GGA-PBEsol predicts that a single Al atom adsorbed at an A-type, square-microfaceted step of Cu(111) (remark: the same calculation in r2SCAN+rVV10 missed its lab check on metal adatoms) has a step-foot adsorption energy, E_ads = E(slab+atom) − E(slab) − E(atom) of -4.302 eV. LAK + defect scattering theory gives a Mg substitutional on Cu in CuAl [C2/m, no. 12] (Cu 2a site, β = 125°) (remark: not checked against measurements; may not be converged with the cell's size) a Tr(Δρ0)/(3c) (c → 0) of 2.46 μΩ cm per at.%. LDA on r2SCAN+rVV10 geometries gives the 7-cation-layer brookite TiO2(001) slab in vacuum (pristine surface, indexed using lattice parameters 9.2, 5.4 and 5.1 Å) (remark: not checked against measurements; these methods wrongly put other TiO2 phases below rutile) an E − E_bulk(rutile, P42/mnm) of 264.4 meV per cation and an energy of the parent bulk crystal relative to bulk rutile (P42/mnm) of -31.7 meV per cation. rev-vdW-DF2 predicts that the reaction Ti(N(CH3)2)4(g) + 2 Al(CH3)2Cl(g) → TiAl(s) + Al(CH3)Cl2(g) + 1/2 HN(CH3)2(g) + 7/2 CH3NCH2(g) + 3 CH4(g) (remark: this method missed its lab check, putting depositions too far uphill) has an E_elec(products) − E_elec(reactants) of 3.36 eV, a free energy of reaction, ΔGr, at 200 °C and a partial pressure of 1 bar for each gas of 0.05 eV, a free energy of reaction, ΔGr, at 300 °C and a partial pressure of 1 bar for each gas of -0.58 eV and a free energy of reaction, ΔGr, at 400 °C and a partial pressure of 1 bar for each gas of -1.20 eV. DD-r2SCAN predicts that a Ta substitutional on Si in beta-Si3N4 (lowest-energy structure taken separately for each charge) (remark: not checked against measurements) has a (0/+1) CTL above the VBM of 3.60 eV, a linear pressure coefficient of ε(+1/0) − E_VBM of 8 meV/GPa and a pressure coefficient of EC − ε(+1/0) of 6 meV/GPa. transition-state theory on HSE06-D3(BJ)//r2SCAN+rVV10 gives the reaction O-H* + Ru(EtCp)(NC4H4) → O-Ru(EtCp)* + pyrrole (Ru(EtCp)(NC4H4) = (ethylcyclopentadienyl)(pyrrolyl)ruthenium) on Cu2O(100) with 5.6 bridging OH per nm² (a model of copper's native oxide) (1.43 nm² cell, gas at 10 Pa) (remark: r2SCAN+rVV10 missed its lab check on sticking probabilities; a higher saddle may lie on the way) an activation energy of the reaction from the adsorbed state, from the local Arrhenius slope at 250 °C of 1.58 eV, a lg(k/s⁻¹) for the reaction starting from the adsorbed state, 250 °C of -2.6, a log10 of the back-reaction rate constant in s⁻¹ at 250 °C of 10.9 and a log10 of the reaction probability at 250 °C of -9.2. r²SCAN predicts that a-In-Ga-Zn-O (In:Ga:Zn = 3:1:1) containing an H_i defect (charge state -1, H bonded to Zn (1.70 Å) and In (1.88 Å), closest O 2.49 Å away from H) (remark: a learned potential made the glass; this method's wavenumbers just missed their lab check) has an ω_max of H (harmonic) of 1647 cm^-1 and a Bader charge of H of -0.48 e. B2GP-PLYP-D3(BJ)//ωB97X-D3(BJ) gives the gas-phase dissociative ionization e⁻ + Pd(hfac) → Pd⁺ + hfac + 2 e⁻ (hfac: hexafluoroacetylacetonato) (remark: not checked against measurements) a thermochemical threshold at 0 K of 11.41 eV. ωB97M-V//ωB97X-D3(BJ) gives gaseous SiCl(NHMe) (name: chloro(methylamido)silicon) a proportion of Si 3s character in the vertically ionised molecular orbital of 37 %, a proportion of Si 3p character in the vertically ionised molecular orbital of 30 %, a proportion of Cl 3p character in the vertically ionised molecular orbital of 20 %, a proportion of N 2p character in the vertically ionised molecular orbital of 5 % and an RMS radius of the vertically ionized orbital of 1.7 Å. ωB97M-V//r2SCAN+rVV10 gives the reaction In* + 3 F* + HNMe2(g) → In vacancy + InF2(NMe2)(g) + HF(g) at a top In atom (originally bonded to 3 O and 3 F) on fluorinated In2O3(111) surface of the bixbyite phase at a F coverage of 3.4 nm⁻² (simulation cell with a 1.78 nm² cross-section parallel to the surface) (remark: r2SCAN+rVV10 missed its lab check on which materials etch) an overall energy of reaction per atom etched of 7.05 eV. r2SCAN+rVV10 gives the etch step Cl2(g) → Cl (on a further Si) + Cl (on a further Si), with the surface's Si-Si parted (the first reaction of Cl2 near the C-Si back bond of (*Si)2CCl2; once the site has reacted with 1 Cl2; C in place of the reacting Si atom) on chlorine-passivated Si(100)-2×1 surface with one chlorine atom on each dimer atom (computational cell spanning 1.18 nm² in the surface plane) (remark: this method missed its lab check on barriers; another bond may react more easily; includes the strain of a crowded layer) a reaction barrier measured from the adsorbed initial state of 0.68 eV, a TS energy relative to isolated reactants of 0.47 eV, an energy barrier for the reverse reaction of 2.14 eV and an overall energy barrier (largest rise from any state to a later one) of 0.68 eV. rev-vdW-DF2 gives Br atom transfer from adsorbed SiBr3N(CH3)2 to the Si-terminated (112) surface of tetragonal WSi2, leaving SiBr2N(CH3)2* (remark: not checked against measurements) a reaction energy at infinite separation of the adsorbed species of -1.65 eV. optB88-vdW//rev-vdW-DF2 gives SiCl2SiCl3* on Si-terminated PtSi(011) (setting with b < a < c) (remark: the same calculation in rev-vdW-DF2 missed its lab check) an E_f [HCl(g)/SiH4(g)/H2(g) reference] of -5.50 eV. HISS predicts that a substitutional H on an O site in amorphous indium gallium oxide (In/Ga = 2/1) (remark: a learned potential made the glass; not checked against measurements; in r2SCAN it would probably ionise first at some sites) has a spread (1σ) over sites in the smallest single-hop diffusion barrier of H among the cations, charge state +1 of 0.69 eV and a σ of the lowest single-hop energy barrier over sites, metal-bound H → hydroxyl, charge +1 of 0.41 eV. rev-vdW-DF2 gives the reaction Ti(CH3CH(CH3)O)(CH3C(CH3)O)* → Ti(CH3CH(CH3)O)* + CH3C(CH3)O* on Si-terminated C54-TiSi2(111) (remark: this method puts whole depositions too far uphill) a reaction energy at infinite separation of the adsorbed species of 0.13 eV. LAK on r2SCAN geometries gives an In atom (with a share of the trapped electrons; neighbours O at 2.17, 2.19, 2.28, 2.28 and 2.41 Å; nearest metal Zn at 2.83 Å; 2.04 Å from the defect) at an O vacancy (charge 0; the missing O was bonded to 2 In and 3 Zn; nearest metals Zn at 2.0 Å, In at 2.0 Å, Zn at 2.1 Å, In at 2.2 Å and Zn at 2.5 Å) in amorphous In-Zn oxide (In:Zn = 1:2) (remark: such values missed their lab check, which had only other elements; a learned potential made the glass; it may ionize in a larger cell) a ¹¹⁵In nuclear quadrupole coupling constant (C_Q) of -210 MHz and a quadrupolar asymmetry of 0.74. HSE06 (relaxed in HSE06) gives F on O's site in amorphous InGaZnO4 of low density (5.24 g/cm³) (at an O site originally bonded to Ga at 1.86 Å, Ga at 1.90 Å, Zn at 2.03 Å, Zn at 2.27 Å) (remark: a learned potential made the glass; not checked against measurements; one site in one model) an energy of reaction of ½F2 with the oxygen vacancy of charge 0 to give a filled site of charge +1 (Fermi level at the bottom of the conduction band, negative if energetically favourable) of -4.23 eV and an energy of reaction of ½F2 with the oxygen vacancy of charge +2 to give a filled site of charge +1 (Fermi level at the bottom of the conduction band, negative if energetically favourable) of -3.91 eV. HSE predicts that interstitial H near the interface of amorphous Al2O3 on amorphous SiO2 (1.5 Å into the amorphous SiO2 from interface 2, bonded to 1 O at charge +1, bonded to 1 Al at charge -1) (remark: one site in one model; this method missed its lab check) has a one third of the trace of the 1H hyperfine tensor A, atom with the most spin, charge state 0 of 1321.4 MHz. RPBE predicts that interfacial C at coincident Ru(0001)/TaN(0001) (WC type, Ta-terminated) (area per solute 1.01 nm², supercell with 16:13 surface cells, rotation angle 13.9°, in-plane strains in TaN of 2.2% and 2.2%) (remark: the same calculation in r2SCAN missed its lab check; an idealized interface, with no sites tried inside the TaN; the conductor would break within itself first) has a Rice-Wang strengthening energy per solute atom (positive = strengthening, negative = embrittling), solute remaining on the TaN surface of -0.10 eV. harmonic transition-state theory on rev-vdW-DF2 predicts that the elementary step CH2C(O)CHC(CH2)O* + O* → CH2C(O)CHC(CH)O* + OH* on Ru(10-11) (remark: this method missed its lab check on barriers) has a log10 of the forward rate constant in s⁻¹ at 200 °C, per site at unit coverages of -4.5, a log10 of the forward rate constant in s⁻¹ at 300 °C, per site at unit coverages of -1.4, a log10 of the forward rate constant in s⁻¹ at 400 °C, per site at unit coverages of 0.7 and a log10 of the site-normalized backward rate constant in s⁻¹ at unit coverages, 300 °C of 4.0. PBEsol ΔSCF on r2SCAN+rVV10 geometries gives a surface Al atom (bonded to 5 O; 2.4 Å below the adsorbate-free surface's top heavy atom) beside reacted AlMe2Cl (split into C2H6Al (on Al and O) and Cl (on Al)) on bare amorphous Al2O3 (coverage 0.90 per nm²) (remark: its lab check passed, but had no case like this; one small patch, and a learned potential made the glass; its calibration, in a metal, may not carry over; other products may be lower) an Al 2p3/2 core ionization energy (relative to the vacuum level of the surface with no adsorbate, calibrated using one experimental peak) of 79.82 eV. ωB97M-V//ωB97X-D3(BJ) gives the gas-phase dissociation CoCp(CO)(NH3)⁺ → CoCp(NH3) + CO⁺ (remark: not checked against measurements; the double hybrid and the other functionals disagree) an energy of dissociation at 0 K of 9.42 eV. ωB97M-V/SMD//B3LYP-D4 gives the second transition state in the aqueous cleavage of the Si-O bond of Si(OH)3-OSi(OH)3 (a cluster model of SiO2) by OH⁻ with N(CH3)4⁺ (3 further explicit waters, etchant at 1 mol/L, its parts already together, associative path; at this point: Si-O breaks) a Wiberg bond index (WBI) for the Si-O bond to the departing group of 0.25, a net atomic charge of the silicon centre from intrinsic atomic orbitals of 1.89 e and a leaving O atom charge (IAO) of -1.05 e. LAK on r2SCAN geometries gives an O atom (neighbours Zn at 1.98 Å (which has 4 O), In at 2.08 Å (4 O), Ga at 2.20 Å (4 O), In at 2.39 Å (6 O); 1.7 Å from the defect) at an O vacancy holding one H (charge 0; as H on metal; the missing O was bonded to 2 In and 2 Ga; nearest metals In at 1.7 Å, Zn at 1.8 Å, Ga at 2.2 Å, Ga at 3.2 Å and Ga at 3.6 Å) in amorphous InGaZnO_x (In/Ga/Zn molar ratio 2/3/1) (remark: a learned potential made the glass; it may ionize in a larger cell; this form is never the stable one in HSE06) a l = 0 component of the spin population in the atom's PAW augmentation sphere of 0.006 electrons and a np↑ − np↓ within the atomic PAW sphere of 0.095 electrons.